Simulation summary

α-O8V2Zn3
functional: py-sc-fermi, on r2SCAN's energies with HSE06's band edges
depth of the electron chemical potential below the bottom of the conduction band at room temperature: 1.34 eV
log₁₀ of the number of donor atoms incorporated in the lattice per cubic centimeter: 18.7